Computed values

According to PBEsol, Y$_6$In$_2$GaP$_3$ (space group #12) ((010)-plane biaxial strain: +0.5%) has a minimum optical phonon frequency ω$_{min}$ at the Γ point (imaginary modes negative) of 50.30 cm⁻¹.
According to MACE-MPA-0+D3(BJ) (machine-learned potential), Bi$_4$Se$_3$ (space group #166) has a minimum optical phonon frequency ω$_{min}$ at the Γ point (imaginary modes negative) of 15.28 cm⁻¹.